Computed values

The (101) surface of LaYV2O8 (space group I-4m2) (ending in La over 2 O, from the bulk band edges) was studied in hybrid DFT (HSE06), where its electron affinity χ equals 1.40 eV.
Within r²SCAN+rVV10, SnCdCu2Te3S(010) (space group Cm) (Cu termination above 2 Te) is found to have a work function φ of 5.36 eV.